First-principles data

formula  space group  case  functional  remark  result
wurtzite beryllia  -  beryllium interstitial, growth conditions most conducive to defect formation  r2SCAN with HSE06 band edges  further charges may be stable  defect formation energy of the +2 charge state for E$_{F}$ at the valence band edge -4.90 eV; defect formation energy of the +1 charge state for E$_{F}$ at the valence band edge 1.52 eV; defect formation energy of the 0 charge state for E$_{F}$ at the valence band edge 8.22 eV
NbDySr$_{2}$O$_{6}$  #14  tungsten dopant on a niobium site  r2SCAN with HSE06 band edges  -  number of unpaired electrons (q = +1) 0.00; number of unpaired electrons (q = 0) 1; number of unpaired electrons (q = -1) 2
Al$_{3}$Hf$_{3}$C$_{5}$  #194  (10$\bar{1}$0) slab, outermost layer Al$_{2}$C (out of Hf$_{2}$Al$_{2}$C$_{3}$), subsurface AlC$_{2}$ (out of Hf$_{2}$Al$_{2}$C$_{4}$), 2 Hf (out of Hf$_{2}$Al$_{2}$C$_{3}$), Al$_{2}$C$_{3}$ (out of Hf$_{2}$Al$_{2}$C$_{3}$), Hf$_{2}$AlC$_{2}$ (out of Hf$_{2}$Al$_{2}$C$_{4}$), Hf$_{2}$C$_{2}$ (out of Hf$_{2}$Al$_{2}$C$_{3}$) and Hf$_{2}$Al$_{2}$C$_{3}$  r²SCAN  -  average surface stress (f$_{xx}$ + f$_{yy}$)/2 (positive in tension) 2.8 N/m
Pt$_{3}$Rb$_{2}$S$_{4}$  #69  samarium dopant on a platinum site, crystallographic site 8e, x/a = 0.25, y/b = 0.25, z/c = 0  r2SCAN+rVV10 with HSE06 band edges  4f levels left out  E(+1/0) - E$_{VBM}$ 1.55 eV; E$_{CBM}$ - E(+1/0) 0.82 eV